Calculated properties

RPBE ΔSCF on r²SCAN+rVV10 geometries run on CoSi2(111) (bare, Si-Co-Si termination), S atom (bonded to H and C, and to Co of the surface) of intact adsorbed BuSH, adsorbate coverage of 0.91 per nm² (remark: not checked against measurements) finished: core-level S 2p3/2 binding-energy shift (relative to S bonded to H and C in gaseous BuSH, after adding the adsorbate-free surface's work function) = -0.43 eV
CCSD(T)//ωB97X-D3(BJ) run on exchange reaction PtCl2(CO)2(g) + AlI3(g) → PtClI(CO)2(g) + AlClI2(g) (remark: not checked against measurements) finished: ΔHr(T = 298 K) = -51.1 kJ/mol
scalar-relativistic r²SCAN run on an isolated pair of neutral K and Ni atoms, lowest electronic state found, spin-unrestricted finished: difference between the numbers of majority- and minority-spin electrons at 1.8 Å = 1, difference between the numbers of majority- and minority-spin electrons at 2 Å = 1, difference between the numbers of majority- and minority-spin electrons at 2.2 Å = 1
r²SCAN-D4//ωB97X-D3(BJ) run on gas-phase EI fragmentation CoCl2Br + e⁻ → [CoCl2]⁺ + Br + 2e⁻ (remark: not checked against measurements) finished: thermochemical threshold at 0 K = 11.99 eV